{"formula": "AlInAg2Te4", "sg": "I-4, No. 82", "case": "indium-site lead, on 1 of 5 sublattice sites", "xc": "AM05", "remark": "doubtful: the moment doesn't fit the electron count, so bands are partly filled on this k-mesh", "net spin magnetic moment per cell [μ_B]": 0.750, "largest single-site spin moment (m_max) [μ_B]": 0.068}